Q: What does rev-vdW-DF2 give for adsorbed CH3CH(CH)NC(CH3)N on Co(0001)?
A: The shortest C-Co distance (adsorbate C, surface Co) is 1.94 angstrom, the shortest N-Co distance (adsorbate N, surface Co) is 1.88 angstrom, the max. C-C bond length (adsorbate) is 1.54 angstrom and the r_max(C–N), adsorbate-internal bonds is 1.49 angstrom.

Task: estimate the rev-vdW-DF2 result for the cyclo-C(CC)CCHCHCH adsorption structure on CoAl(110) with Al/Co surface termination.
Answer: shortest C-Co distance (adsorbate C, surface Co) 1.86 angstrom, shortest C-Al distance (adsorbate C, surface Al) 2.12 angstrom and max. C-C bond length (adsorbate) 1.47 angstrom